First-principles data

Crystal & Method & Barrier layer strain (absolute value) [%] \\
\hline
Al$_{4}$AsSb$_{3}$ grown cation-first on Ga$_{3}$InAs$_{4}$ that is strained by +1% & DFT-PBEsol & 3.53 \\
In$_{4}$PAs$_{3}$ grown cation-first on AlIn$_{3}$As$_{4}$ that is strained by +0.5% & DFT-PBEsol & 0.345 \\
AlIn$_{3}$As$_{4}$ grown cation-first on AlGa$_{3}$Sb$_{4}$ that is strained by −0.5% & DFT-PBEsol & 1.82 \\
GaInPAs grown cation-first on Ga$_{3}$InAs$_{4}$ that is strained by +0.75% & DFT-PBEsol & 0.767 \\